DFT results

Q: What does GGA-PBEsol give for MoWSi2C4 (space group P3m1)?
A: The lowest zone-center optical phonon frequency (negative if imaginary) is 66.07 cm^-1.